* MnCuZn6 (Fm-3m): MS-B86bl (remark: not the ground state) DOS within ~0.2 eV of E_F 0.406 states/eV per atom, near-E_F spin polarization -31.61 %, largest on-site spin moment 3.114 Bohr magnetons
* Ba4Ga3Pb (Pmm2): MS-B86bl DOS within ~0.2 eV of E_F 1.005 states/eV per atom
* La4PSe3 (I4/mmm), (001) plane strained biaxially by +1.5%: r2SCAN+D3(BJ)-ATM DOS within ~0.2 eV of E_F 0.504 states/eV per atom
* ZnCu4Hf (F-43m), uniaxial strain ε = -1.5% along [110]: MS-PBEl DOS within ~0.2 eV of E_F 0.183 states/eV per atom
* Al2Ti2HfN5 (R-3m): BEEF-vdW DOS within ~0.2 eV of E_F 0.273 states/eV per atom
* silicon (Si) (Pm-3n): HSE06 (remark: doubtful: the k-mesh, or the interpolation on it, may be too coarse) DOS within ~0.2 eV of E_F 0.328 states/eV per atom
* Sn4NiPd2 (R-3m): MS1 DOS within ~0.2 eV of E_F 0.353 states/eV per atom
* Cu2Pt2IrCo (C2/m): PBEsol+SOC DOS within ~0.2 eV of E_F 1.074 states/eV per atom, largest on-site spin moment 1.806 Bohr magnetons, maximum absolute site-resolved orbital moment m_orb 0.047 Bohr magnetons
* FeYB (P4/nmm), at 4 GPa: PBEsol DOS within ~0.2 eV of E_F 1.015 states/eV per atom, near-E_F spin polarization -21.99 %, largest on-site spin moment 0.860 Bohr magnetons, magnetocrystalline anisotropy energy (positive for an easy axis) 0.025 meV atom⁻¹, K_u 0.269 MJ/m³, orbital magnetic moment of the most magnetic element 0.024 Bohr magnetons
* Pd2Nb (Immm), uniaxial strain ∥ [100]: +3%, transverse dimensions constant: MGGAC DOS within ~0.2 eV of E_F 0.607 states/eV per atom, avg. Fermi velocity v_F 5.237 10⁵ m/s
* AlGaPd2Co2Mn2 (P-4m2): HSE06 DOS within ~0.2 eV of E_F 0.312 states/eV per atom, near-E_F spin polarization -18.54 %, largest on-site spin moment 4.154 Bohr magnetons
* SnInCu2 (Pmmn), input structure in space group P21/m: HSE06 DOS within ~0.2 eV of E_F 0.288 states/eV per atom, energy relative to the Pmmn phase 0.00 meV atom⁻¹
* Ni2Pt3 (P-1), magnetic ordering: ferromagnetic: vdW-DF2 DOS within ~0.2 eV of E_F 1.600 states/eV per atom, near-E_F spin polarization -40.89 %, largest on-site spin moment 0.698 Bohr magnetons
* V3TaTi2C4 (P-3m1), at 16 GPa: AM05 DOS within ~0.2 eV of E_F 0.595 states/eV per atom, near-E_F spin polarization 8.02 %, largest on-site spin moment 0.457 Bohr magnetons
* CsCl-type AlPd, constrained to the PdGa lattice: MS2 DOS within ~0.2 eV of E_F 0.318 states/eV per atom, avg. Fermi velocity v_F 9.811 10⁵ m/s
* Al3AgPr (I4mm), (100) plane strained biaxially by +1.5%: PBEsol DOS within ~0.2 eV of E_F 1.779 states/eV per atom, near-E_F spin polarization 81.62 %, largest on-site spin moment 2.111 Bohr magnetons, strain energy E_s 3.787 meV atom⁻¹
* ZnHgZr6 (Pm-3): r2SCAN DOS within ~0.2 eV of E_F 0.861 states/eV per atom
* NiCu (Pmma): HSE06 (remark: doubtful: a missing or small moment may come from starting with too little spin, or none) DOS within ~0.2 eV of E_F 0.445 states/eV per atom, avg. Fermi velocity v_F 5.355 10⁵ m/s, Voigt–Reuss–Hill shear modulus 62.08 GPa, aggregate Young's modulus Y (VRH) 165.6 GPa; vs lab value: Cu0.5Ni0.5 (alloy, Fm-3m): Young's modulus = 200 GPa (film, homogeneous annealed foil, (111) texture, in-plane, microtensile test)
* VSCl (C2/m), uniaxial strain ε = -1.6% along [010]: r2SCAN+D3(BJ) (remark: doubtful: the average over energy may be far from the value at the Fermi level itself, and can even change the other way) DOS within ~0.2 eV of E_F 0.609 states/eV per atom
* Sn4CuPd2Co (P3m1): r2SCAN DOS within ~0.2 eV of E_F 0.536 states/eV per atom
* calcium nickel nitride (CaNiN) (P4/mmm): r2SCAN DOS within ~0.2 eV of E_F 0.480 states/eV per atom, avg. Fermi velocity v_F 4.754 10⁵ m/s
* In4Pt3Pd (Im-3m), uniaxial strain ε = +0.75% along [110]: SCAN+rVV10 DOS within ~0.2 eV of E_F 0.317 states/eV per atom
* Ni3TiSiGe (P-6m2): LDA DOS within ~0.2 eV of E_F 0.723 states/eV per atom
* GaNiW (Cmmm), constrained to the WNiAl lattice: r2SCAN DOS within ~0.2 eV of E_F 0.526 states/eV per atom